Simulation summary

Compound  Case  Method  Remark  Vibrational frequency of P in the fixed host (lowest of three modes) [cm⁻¹]  Vibrational frequency of P in the fixed host (middle of three modes) [cm⁻¹]  Vibrational frequency of P in the fixed host (highest of three modes) [cm⁻¹]
subsurface P interstitial in Ru(10-10)  P areal density 1.4 nm⁻², energetically preferred site between 2.15 and 4.3 Å deep  rev-vdW-DF2  metastable, as a structure with a displaced host atom lies over 1 eV lower  380  475  532